{"compound": "TaPd", "space_group": "P4/nmm", "system": "-1.5% (001) biaxial strain", "method": "OFR2", "average volume per atom [Å³ per atom]": 16.0}
{"compound": "Zr6GaSi", "space_group": "P-6m2", "method": "DFT-r2SCAN", "average volume per atom [Å³ per atom]": 20.3}